Simulation summary

Crystal; Space group; System; Functional; Remark; Result; observed
Al6TiW; C2/m; -; r2SCAN; -; "cell parameter a 9.205 Å; unit cell dimension b 3.778 Å; length of lattice vector c 7.627 Å"; -
AlPtW; I-4m2; neutral C in an interstitial position, 24-atom supercell; r2SCAN+rVV10; -; DOS within ~0.4 eV of EF 0.469 states/eV per atom; -
TiNb2Ru3; P4/mmm; (110) surface, 6.4 Å film; PET-MAD-S 1.6 (machine-learned potential); -; surface energy γ 2.39 J m-2; -
Ta2Co; I4/mcm; Pb substituting for Ta, 25% Pb; LDA; -; DOS within ~0.4 eV of EF 0.873 states/eV per atom; -
AuFePt2; P4/mmm; (110) surface plane, 3.9 Å thin film; PBEsol; -; total magnetic moment per atom 1.03 μB/atom; -
Sc3NiGa3Si2; P31m; neutral Si vacancy, 27-atom cell; LDA; -; DOS within ~0.4 eV of EF 0.456 states/eV per atom; -
columbium; P6_3/mmc; substitutional Ta dopant (16-fold site), sublattice concentration 1/36; MS1; -; DOS within ~0.4 eV of EF 0.832 states/eV per atom; -
Ca2Pd6Sb; C2/m; -; r2SCAN+rVV10; -; DOS within ~0.2 eV of EF 0.452 states/eV per atom; -
Sc4C2SSe; P-6m2; (11-20) surface, 3.4 Å film; HSE06; doubtful: it includes the strain energy of another functional's geometry; surface energy γ 1.19 J m-2; -
AgMgZn; P-6m2; substitutional Cd impurity at the Zn site, sublattice concentration 1/12; r2SCAN; -; "cell parameter a 4.544 Å; length of lattice vector c 2.923 Å; average bond length at the dopant site (11 nearest neighbors) 2.946 Å; relative change in volume per atom 1.153 %"; -
In3Zr5; Fmmm; (110) surface plane, 7.6 Å thin film; HSE06; -; work function 4.17 eV; -
BiSb3SeTe5; Cm; -; r2SCAN+D3(BJ); -; me* 0.14 m₀; -
N4VW3; Imm2; (100) surface plane, 5.7 Å thin film; HSE06; doubtful: it includes the strain energy of another functional's geometry; surface energy γ 2.24 J m-2; -
AlCo2Si2; P-3m1; substitutional Sb impurity at the Co site, sublattice concentration 1/12; PBEsol; -; DOS within ~0.4 eV of EF 0.284 states/eV per atom; -
O7V2Y2; C2/m; -; HSE06; -; maximum spin magnetic moment on a single atom 1.068 Bohr magnetons; -
HfTa4C5; I4/m; (100) surface, 10.6 Å film; PBEsol; -; DOS within ~0.2 eV of EF 0.373 states/eV per atom; -
Ba4Br5P; Immm; -; r2SCAN; -; atomic volume 39.9 Å³/atom; -
Au2LaNi; Cmcm; -; HSE06; -; calculated bandgap 0.00 eV; -
tantalum(III) nitride; I4_1md; -; LDA; doubtful: the k-points may have missed a band edge, or a crossing of bands; "calculated widest gap in the density of states around EF 0.573 eV; calculated energy separation between the highest filled and lowest empty states 0.573 eV"; TaN (ε, hexagonal B35): band gap = 0 eV (a metal, no gap)
AsSc5Se5; C2/m; (100) surface plane, 17.1 Å thin film; r2SCAN; -; calculated bandgap 0.00 eV; -
Ba2Ag4SnGe3; P-4m2; neutral Ag vacancy (site 3 of 3), 40-atom cell; HSE06; -; DOS within ~0.4 eV of EF 0.417 states/eV per atom; -
barium hafnium sulfide; Cmmm; substitutional Nb impurity at the Hf site, sublattice concentration 1/6; HSE06; -; "calculated energy separation between the highest filled and lowest empty states 0.752 eV; net magnetic moment of the simulation cell (spin only) 1 Bohr magnetons; maximum spin magnetic moment on a single atom 0.651 Bohr magnetons"; -
TiNbSi4; F222; -; r2SCAN; -; DOS within ~0.2 eV of EF 0.243 states/eV per atom; -
Cu5Pt6W; Cmmm; -; r2SCAN; -; "cell parameter a 3.915 Å; unit cell dimension b 11.75 Å; length of lattice vector c 7.231 Å; density ρ 16.70 g/cm3; mean nearest-neighbour (NN) spacing 2.655 Å; average distance d_avg from Pt to the 12 nearest atoms 2.699 Å"; -
AsS2Sb2; C2/m; substitutional Bi impurity at the As site, sublattice concentration 1/6; B3PW91; -; "calculated widest gap in the density of states around EF 1.010 eV; calculated energy separation between the highest filled and lowest empty states 1.010 eV"; -
Y2NiGe3; P6/mmm; neutral Ge vacancy, 24-atom cell; r2SCAN; -; "average displacement of first-nearest-neighbor atoms away from the defect site -0.159 Å; greatest distance moved by any host atom 0.192 Å"; -
cobaltous oxide; P6_3mc; -; PBEsol; not the ground state; "cell parameter a 2.696 Å; length of lattice vector c 5.857 Å; density ρ 6.752 g/cm3; mean nearest-neighbour (NN) spacing 1.856 Å; minimum atomic pair distance r_min 1.856 Å"; CoO (cubic, Fm-3m): density = 6.45 g/cm³ (298 K)
Cu4Ni4Pd; I4/mmm; -; HSE06; -; "DOS within ~0.2 eV of EF 0.358 states/eV per atom; spin polarization P close to the Fermi level -34.94 %; maximum spin magnetic moment on a single atom 0.761 Bohr magnetons"; -
Cd2SeTe5Zn4; P3m1; neutral Te vacancy (site 2 of 5), 36-atom supercell; HSE06; -; "calculated widest gap in the density of states around EF 1.206 eV; calculated energy separation between the highest filled and lowest empty states 1.206 eV"; -
Hf2ZrN2; R3m; (11-20) surface, 11.2 Å film; HSE12s; -; calculated bandgap 0.00 eV; -
Sc3Pd2; P4/mmm; -; SevenNet-l3i5 (machine-learned potential); -; atomic volume 19.3 Å³/atom; -
Pt2SSe3; P2_1/m; freestanding sheet, 2 monolayers; LDA; -; ionisation energy 5.42 eV; -